Computed values

Within r2SCAN meta-GGA, polar orthorhombic HfO2 (space group 29) with cation-site Mg at 3.12% and compensating O vacancies on 1.56% of the O sublattice ((111) film at +2% biaxial strain, one quasi-random Hf31MgO63 cell, single domain, axis 1 the long one and 3 along the polarization as counted from fluorite) (remark: not checked against measurements) is found to have a d33,f along the film normal of -0.76 pm/V.

Ag at the Σ17(410)[001] STGB in fcc Cu (most stable site, one solute atom per 0.79 nm²) was studied in r2SCAN meta-GGA, where its shortest Ag-Cu distance from the solute equals 2.65 Å, its Bader partial charge of the Ag impurity atom equals -0.02 e and its volume of the Voronoi polyhedron around the Ag solute equals 15.2 Å^3.

Within r2SCAN meta-GGA, a single Co impurity atom in a borosilicate glass of composition four B to 15 Si (charge 0, mean over cells) (remark: not checked against measurements; the glass is a bond-switching model; an electronic state is unsure) is found to have an Em (10 Å, from lowest-energy site) of 1.26 eV.

Within r2SCAN meta-GGA, the (Si_Y–Al_Y) defect complex in C-type Y2O3 (charge -1, C1 symmetry, local vibrational mode: the 3rd highest of 5 found about its light atoms, mainly a stretch of O-Al) (remark: the structure may be metastable in r2SCAN) is found to have a fractional contribution to the kinetic energy of the mode from one oxygen atom located 1.82 Å from the defect aluminum of 0.50, a fraction of the mode's kinetic energy localized on the defect's Al atom of 0.13, a fraction of the mode's kinetic energy on a nearby O atom (larger contribution of 2 such atoms) of 0.06 and a normalised kinetic energy distribution (KED) weight of the O atom contributing less to the mode out of 2 nearby of 0.06.

An In atom (bonded to 5 O; 3.45 Å from the defect) (the lower in coupling of 2 such) at an O vacancy holding one H (charge -1; as H on metal; the missing O was bonded to 2 In and 1 Ga; nearest metals In at 2.0 Å, In at 2.0 Å, In at 3.4 Å, In at 3.4 Å and In at 3.5 Å) in amorphous InGaO_x (In/Ga = 3/1) was studied in HSE06 on r2SCAN geometries (remark: such values missed their lab check, which had only other elements; a learned potential made the glass; metals trap two of the electrons, and in HSE06 such forms are almost never as stable as charge +1; the sign means little, as η is near 1), where its ¹¹⁵In nuclear quadrupole coupling constant (C_Q) equals -199 MHz.

P42/nmc tetragonal HfO2, Ca on 3.12% of cation sites, compensating O vacancies on 1.56% of O sites (clamped to the polar phase's (111) plane at -2% biaxial strain, in its own lowest orientation, one quasi-random Hf31CaO63 cell) was studied in DFT (PBEsol) (remark: not checked against measurements; the tetragonal cell is distorted, and is tetragonal only on average; the atoms moved further after the cell was relaxed, which leaves some stress), where its one third of the trace of the optical dielectric tensor equals 4.86.

Within ωB97M-V//r2SCAN+rVV10, SiMe4 adsorbed on bare amorphous InGaZnO4 (coverage 0.86 per nm², intact) (remark: not checked against measurements; one small patch, and a learned potential made the glass) is found to have an electronic adsorption energy ΔE_ads, exothermic negative of -0.82 eV.

Mo_Ce in ceria (CeO2) [Fm-3m] was studied in HSE06 hybrid DFT (remark: less sure for a partly filled d or f shell; r2SCAN misplaces the host's 4f levels; the host's gap may be too narrow), where its (1+/2+) thermodynamic transition level above the valence band edge equals 3.05 eV, its (1+/2+) thermodynamic transition level below the conduction band edge equals 0.58 eV, its (0/1+) thermodynamic transition level above the valence band edge equals 3.41 eV and its donor ionization energy (0/1+) equals 0.21 eV.